Computed values

When SnGeSiN₄ (space group Pm) (+2% (001) biaxial strain, out-of-plane dimension fixed) is calculated with PBE, the ⟨σ∥⟩ (tension positive) is 6.818 GPa. When Mg₄HfSiO₈ (space group C2/m) (-2% uniaxial deformation along [010]) is calculated with SCAN, the average volume per atom is 10.4 A^3/atom.